Calculated properties

Formula  Space group  Theory  Result
AuFeMn2N  #123  r2SCAN  electronic density of states N(EF) with SO coupling 0.32 per eV per atom
Sn6Rh2Ni  #14  r2SCAN  electronic density of states N(EF) with SO coupling 0.36 per eV per atom
ZrScSb  #139  r2SCAN  electronic density of states N(EF) with SO coupling 1.08 per eV per atom
Pu3PdRb2O12  #12  r2SCAN  electronic density of states N(EF) with SO coupling 0.06 per eV per atom
Sn2CuPd4Y  #166  r2SCAN  electronic density of states N(EF) with SO coupling 0.43 per eV per atom
Pu2ThRb3S6  #12  r2SCAN+rVV10  electronic density of states N(EF) with SO coupling 0.63 per eV per atom
Zn2Au9Ca3  #71  r2SCAN  electronic density of states N(EF) with SO coupling 0.34 per eV per atom
Co3HfB  #221  r2SCAN  electronic density of states N(EF) with SO coupling 0.25 per eV per atom; cohesive energy per atom with spin-orbit coupling (SOC) 5.53 eV atom⁻¹
Hf3Au2Ga4  C2/m  r2SCAN  electronic density of states N(EF) with SO coupling 0.41 per eV per atom
Mo2WNb3  #74  r2SCAN  electronic density of states N(EF) with SO coupling 0.55 per eV per atom
Ga5RuHf  #123  r2SCAN  electronic density of states N(EF) with SO coupling 0.36 per eV per atom
MgPd7As2Te2  I4/mmm  r2SCAN  electronic density of states N(EF) with SO coupling 0.42 per eV per atom
NaTl2U3Se8  R3m  r2SCAN+rVV10  electronic density of states N(EF) with SO coupling 0.15 per eV per atom
Pt6Fe5Mn  #65  r2SCAN  electronic density of states N(EF) with SO coupling 0.50 per eV per atom; cohesive energy per atom with spin-orbit coupling (SOC) 5.13 eV atom⁻¹
Au4PdHf  #12  r2SCAN  electronic density of states N(EF) with SO coupling 0.31 per eV per atom
TcRbI6  #12  r2SCAN+rVV10  electronic density of states N(EF) with SO coupling 0.39 per eV per atom